Computed values

Calculations on the bimolecular gas-phase exchange WH(CH₃)₅ + SiH₄ → WH₂(CH₃)₄ + SiH₃CH₃ with transition-state theory with Eckart tunneling on r²SCAN-D4//ωB97X-D3(BJ) (remark: not checked against measurements) yield a log10 of the rate constant in cm³ molecule⁻¹ s⁻¹ (100 °C, high-pressure limit) of -19.7, a log10 of the rate constant in cm³ molecule⁻¹ s⁻¹ (200 °C, high-pressure limit) of -18.6, a log10 of the rate constant in cm³ molecule⁻¹ s⁻¹ (300 °C, high-pressure limit) of -17.9 and a log10 of the rate constant in cm³ molecule⁻¹ s⁻¹ (400 °C, high-pressure limit) of -17.4.
With transition-state theory with Eckart tunneling on PW6B95-D3(BJ)//ωB97X-D3(BJ), we obtain for the protonolysis reaction SiBr₃I(g) + HI(g) → SiBr₂I₂(g) + HBr(g) (remark: the same calculation in ωB97M-V missed its lab check on rates) a log10 of the rate constant in cm³ molecule⁻¹ s⁻¹ (100 °C, high-pressure limit) of -35.8, a log10 of the rate constant in cm³ molecule⁻¹ s⁻¹ (200 °C, high-pressure limit) of -31.0, a log10 of the rate constant in cm³ molecule⁻¹ s⁻¹ (300 °C, high-pressure limit) of -27.8 and a log10 of the rate constant in cm³ molecule⁻¹ s⁻¹ (400 °C, high-pressure limit) of -25.5.
With transition-state theory with Eckart tunneling on CCSD(T)//ωB97X-D3(BJ), we obtain for the vapor-phase abstraction reaction of Al(CH₃)₃ with oxygen atoms producing Al(CH₂)(CH₃)₂ and OH (remark: this method's rates of abstraction were about tenfold off measurements; in ωB97M-V at 300 °C it's limited by collisions, so only an upper bound; overstated, as the saddle lies below the reactants; the pair may be trapped as a complex) a log10 of the rate constant in cm³ molecule⁻¹ s⁻¹ (100 °C, high-pressure limit) of -9.2, a log10 of the rate constant in cm³ molecule⁻¹ s⁻¹ (200 °C, high-pressure limit) of -9.2, a log10 of the rate constant in cm³ molecule⁻¹ s⁻¹ (300 °C, high-pressure limit) of -9.1 and a log10 of the rate constant in cm³ molecule⁻¹ s⁻¹ (400 °C, high-pressure limit) of -9.1.
With transition-state theory with Eckart tunneling on ωB97M-V//ωB97X-D3(BJ), we obtain for the protonolysis reaction SiBr₄(g) + PH₃(g) → PH₂SiBr₃(g) + HBr(g) (remark: this method missed its lab check on rates) a log10 of the rate constant in cm³ molecule⁻¹ s⁻¹ (100 °C, high-pressure limit) of -35.1, a log10 of the rate constant in cm³ molecule⁻¹ s⁻¹ (200 °C, high-pressure limit) of -30.5, a log10 of the rate constant in cm³ molecule⁻¹ s⁻¹ (300 °C, high-pressure limit) of -27.5 and a log10 of the rate constant in cm³ molecule⁻¹ s⁻¹ (400 °C, high-pressure limit) of -25.3.